Computed values

With ωB97M-V//ωB97X-D3(BJ), we obtain for the gas-phase dissociative electron attachment e⁻ + ZrMeCl → ZrCl⁻ + CH3 (remark: not checked against measurements; a ground state's spin is unsure) a thermochemical threshold energy at 0 K of 1.99 eV.

With PBE0-D3(BJ)//ωB97X-D3(BJ), we obtain for the gas-phase ion-pair process e⁻ + Al(OAc)2 → Al(OAc)⁺ + OAc⁻ + e⁻ (remark: not checked against measurements) a thermochemical threshold energy at 0 K of 8.58 eV.

With CCSD(T)//ωB97X-D3(BJ), we obtain for the gas-phase dissociative ionization e⁻ + Mo(C4H6)(CO) → Mo(CO)⁺ + 1,3-C4H6 + 2 e⁻ (ligand: butadiene) (remark: not checked against measurements; a large triples correction) a thermochemical threshold energy at 0 K of 9.32 eV.

Calculations on I⁺ fragment ion production via e⁻ + InH2I → InH2 + I⁺ + 2e⁻ in the gas phase with r²SCAN-D4//ωB97X-D3(BJ) (remark: not checked against measurements) yield a thermochemical threshold energy at 0 K of 13.41 eV.

Calculations on the gas-phase ion-pair formation e⁻ + Si(CH2Ph)(OMe)3 → Si(CH2Ph)(OMe)2⁺ + OCH3⁻ + e⁻ with PBE0-D3(BJ)//ωB97X-D3(BJ) (remark: not checked against measurements) yield a thermochemical threshold energy at 0 K of 9.43 eV.

With PBE0-D3(BJ)//ωB97X-D3(BJ), we obtain for the gas-phase ion-pair formation e⁻ + Ni(MeCp)F → Ni(MeCp)⁺ + F⁻ + e⁻ (remark: not checked against measurements; a ground state's spin is unsure) a thermochemical threshold energy at 0 K of 8.55 eV.

Calculations on the gas-phase dissociative ionization e⁻ + BMe(AsH3) → BMe + AsH3⁺ + 2 e⁻ with r²SCAN-D4//ωB97X-D3(BJ) (remark: not checked against measurements; a ground state's spin is unsure) yield a thermochemical threshold energy at 0 K of 9.90 eV.

Calculations on the gas-phase electron-impact dissociative ionization Cu(OH) + e⁻ → Cu⁺ + OH + 2e⁻ with r²SCAN-D4//ωB97X-D3(BJ) (remark: not checked against measurements) yield a thermochemical threshold energy at 0 K of 11.43 eV.

With ωB97M-V//ωB97X-D3(BJ), we obtain for the gas-phase DEA reaction TiH3Cl + e⁻ → TiH2Cl + H⁻ (remark: not checked against measurements) a thermochemical threshold energy at 0 K of 1.44 eV.

Calculations on the gas-phase dissociative electron attachment e⁻ + LuI → Lu + I⁻ with ωB97M-V//ωB97X-D3(BJ) (remark: not checked against measurements; an atom's spin-orbit lowering may be too small) yield a thermochemical threshold energy at 0 K of 1.01 eV.

Calculations on the gas-phase dissociative ionization e⁻ + ZnEt2 → ZnEt⁺ + C2H5 + 2 e⁻ with B2GP-PLYP-D3(BJ)//ωB97X-D3(BJ) (remark: not checked against measurements) yield a thermochemical threshold energy at 0 K of 9.66 eV.

Calculations on the gas-phase dissociative ionization e⁻ + Ga(C5Me5)Me → Ga(C5Me5) + CH3⁺ + 2 e⁻ with ωB97M-V//ωB97X-D3(BJ) (remark: not checked against measurements) yield a thermochemical threshold energy at 0 K of 10.08 eV.

Calculations on the gas-phase ion-pair formation e⁻ + RuO2 → RuO⁺ + O⁻ + e⁻ with ωB97M-V//ωB97X-D3(BJ) (remark: not checked against measurements; unsure, as CCSD(T) disagrees; a ground state's spin is unsure) yield a thermochemical threshold energy at 0 K of 12.09 eV.

With r²SCAN-D4//ωB97X-D3(BJ), we obtain for neutral loss of SiCl3 on electron ionization of gaseous In(SiCl3)Cl2 (products: InCl2⁺ + SiCl3 + 2 e⁻) (remark: not checked against measurements) a thermochemical threshold energy at 0 K of 10.52 eV.

Calculations on the reaction PH2(OH)(g) + e⁻ → PH(OH)⁻(g) + H(g) with B2GP-PLYP-D3(BJ)//ωB97X-D3(BJ) (remark: not checked against measurements) yield a thermochemical threshold energy at 0 K of 2.53 eV.

Calculations on the gas-phase DI channel e⁻ + IrOCl2 → 2e⁻ + IrCl2⁺ + O with CCSD(T)//ωB97X-D3(BJ) (remark: not checked against measurements; some of this molecule's thresholds have a large triples correction) yield a thermochemical threshold energy at 0 K of 14.28 eV.